DFT results

Pd8Ni4Y (I4/mmm) by r²SCAN -> total magnetic moment per atom 0.37 μ_B/atom
SnIn5Zr6 (Immm) by r²SCAN -> V/N 22.0 Å³ per atom